DFT results

At the hybrid DFT (HSE06) level, a Si dangling bond (backed by two C and one N) with Al in place of the Si near the interface of nitrided SiO2 on 4H-SiC(11-20) (0.7 Å into the 4H-SiC from interface 2) (remark: one site in one model) shows a total spin magnetic moment (q = -1) of 1 μB, a d_min of the Al atom (bond to N, q = -1) of 1.908 Å, an atomic charge of Al in the intrinsic atomic orbital basis, charge state -1 of 0.52 e and a maximum on-site spin moment from Hirshfeld partitioning, on Al, charge state -1 of 0.57 μB.